Calculated properties

According to r2SCAN ΔSCF on r2SCAN+rVV10 geometries, a Hf atom (in C6H16HfN2; bonded to 2 N, and to 3 O of the surface) of the adsorbed product of the step O-H* + O-Hf(NEtMe)3* → (O)2Hf(NEtMe)2* + HNEtMe (earlier: Hf(NEtMe)4 binds at O-H and loses NEtMe as HNEtMe) on hydroxylated monoclinic HfO$_2$($\bar{1}$11) surface (2.3 terminal OH/nm², 2.3 bridging OH/nm²) (coverage 0.76 per nm²) (remark: not checked against measurements; the product may have lower forms; less sure for a transition metal in a compound) has a Hf 4f7/2 BE shift (ref. Hf bound to 4 N in gaseous TEMAH) of 0.43 eV, an initial-state part of the Hf 4f7/2 shift (relative to Hf bonded to 4 N in gaseous Hf(NEtMe)4) of 1.17 eV and a final-state (screening) part of the Hf 4f7/2 shift (relative to Hf bonded to 4 N in gaseous Hf(NEtMe)4) of -0.74 eV.